First-principles data

Np2SO (P4/mmm)
functional: LDA
remark: doubtful: it includes the strain energy of another functional's geometry
mixing energy relative to NpS and NpO in the Fm-3m structure: 230.1 meV per atom